compound & space group & case & method & remark & ionization energy [eV] \\
\hline
tellurantimony (Sb2Te3) & - & (01-111)-oriented surface, top layer Te (out of SbTe), then Sb (out of SbTe) and Te, from the bulk band edges & HSE06 & - & 4.63 \\
MgIn2SnAs4 & I-42m & (101) surface, ending in half a plane of Mg over As, from the bulk band edges & HSE06 & - & 5.14 \\
normal spinel Mg2TiO4 & Fd-3m & (100)-oriented surface, top layer a half-occupied layer of Mg2O4, then Ti, from the bulk band edges & HSE06 & - & 10.08 \\
high-pressure clinoenstatite (MgSiO3) & C2/c & (110)-oriented surface, top layer O, then Mg, from the bulk band edges & HSE06 & - & 8.58 \\
ordered BeTe0.75Se0.25 & P-4m2 & (001)-oriented surface, top layer a half-occupied layer of Be, then Se, from the bulk band edges & HSE06 & - & 5.66 \\
Ba2CaSeO6 & Fm-3m & (110) surface, ending in 2 O over Ba2CaSeO2, from the bulk band edges & r²SCAN & - & 5.90 \\
Bi4MgO8 & P-1 & (010)-oriented surface, top layer a half-occupied layer of Bi, then O, from the bulk band edges & r²SCAN & - & 4.94 \\
C16H20Cl2FeMnN6O2 & P-1 & (10-1) surface, ending in 3 H over H, from the bulk band edges & r²SCAN+rVV10 & - & 4.34 \\
GdCu2O4 & C2/c & (11-1)-oriented surface, top layer O, then O and 3 Cu, from the bulk band edges & r²SCAN & - & 6.81 \\
CaP4 & P21/c & (100)-oriented surface, top layer a half-occupied layer of Ca, then P, from the bulk band edges & r²SCAN & - & 3.29 \\
Ba2Pd(PO4)2 & C2/m & (11-1)-oriented surface, top layer O, then P, O, O, O and Ba, from the bulk band edges & HSE06 & - & 9.29 \\
Na(H3PO4)(H2PO4) & P21/c & (10-2)-oriented surface, top layer H, then H and O, from the bulk band edges & HSE06 & - & 9.10 \\
Cs4TlSbCl12 & I41/amd & (110) surface, ending in half a plane of Cl over 2 Cl, 2 Cs, TlSbCl4, 2 Cs, 2 Cl and 4 Cl, from the bulk band edges & r²SCAN+rVV10 & - & 7.07 \\
Ba4ZrN4 & P-1 & (001)-oriented surface, top layer Ba, then BaN2, from the bulk band edges & r²SCAN & The ionisation energy lies outside the usual range, so it may be wrong & 1.08 \\
CuCrO2 & R-3m & (01-15)-oriented surface, top layer a half-occupied layer of Cu, then CrO2, from the bulk band edges & HSE06 & - & 5.34 \\
Ba5V5O14 & P-3m1 & (01-11) surface, ending in Ba over O, from the bulk band edges & r²SCAN & - & 2.03 \\